DFT results

With r²SCAN+rVV10, we obtain for the etch step (*Si)SiF3 → *SiF + SiF2(g) (SiF2 leaving; once the site has reacted with 2 F2) on F-terminated Si(110) (one F per surface Si atom) (1.25 nm² cell) (remark: its k-points omit Γ, so the gap may be too wide) a calculated gap of the thin slab with its surface states (before the step) of 2.02 eV and a calculated gap of the thin slab with its surface states (at the transition state) of 1.94 eV.

Calculations on the etch step (*N)SiF3 + HF(g) → *NH + SiF4(g) (HF breaking the last Si-N back bond, with a neighbouring group of the surface as the proton's relay; once the site has reacted with 2 HF; the site also has a dative bond to *NH2) on a-Si3N4 surface model with 4.3 NH2 sites and 4.3 NH sites per nm² (at the Si that starts bonded to F at 1.61, F at 1.61, F at 1.63, N at 1.73 and N at 2.15 Å, whose 1.73 Å bond breaks, 1.16 nm² cell) with r²SCAN+rVV10 (remark: its edge-sharing tetrahedra may be unusually reactive; one patch of a glass that a learned potential made; one site of one small amorphous model; the surface is metastable, as it has a lower form) yield a calculated gap of the thin slab with its surface states (after the step, with any gaseous product gone) of 3.86 eV.

With r²SCAN+rVV10, we obtain for the etch step (*O)SiF3 + COF2(g) → *OCOF + SiF4(g) (COF2 breaking the last Si-O back bond; once the site has reacted with 1 HF) on F-covered SiO2(0001) (α-quartz, 9.7 F/nm²) (1.44 nm² cell) (remark: one edge is a state of the slab's back) a calculated gap of the thin slab with its surface states (before the step) of 6.56 eV and a calculated gap of the thin slab with its surface states (after the step, with any gaseous product gone) of 6.35 eV.